Calculated properties

breakdown of MoO$_{2}$(CH$_{3}$)I already adsorbed on molybdenum (111) into MoO$_{2}$I* and CH$_{3}$*
functional: harmonic transition-state theory on r2SCAN+rVV10//rev-vdW-DF2
remark: the same calculation in rev-vdW-DF2 missed its lab check on barriers; a pose with a barely broken bond is lower
lg(k$_{rev}$/s⁻¹) at 300 °C, site-normalised, unit coverages: 9.4